{"formula": "IrAg5", "sg": "Cmmm", "xc": "PET-OMat-S (machine-learned potential)", "lowest optical phonon at the zone centre (negative if imaginary) [cm⁻¹]": 94.32}
{"formula": "V4In3", "sg": "P6/mmm", "xc": "r2SCAN", "remark": "not the ground state; doubtful", "density of states within about 0.2 eV of the Fermi level [states/eV per atom]": 1.045, "shear modulus (Hill average) [GPa]": 29.09, "Young's modulus (Hill average) [GPa]": 80.70, "elastic constant C11 [GPa]": 144.3, "elastic constant C12 [GPa]": 135.4, "elastic constant C13 [GPa]": 67.13}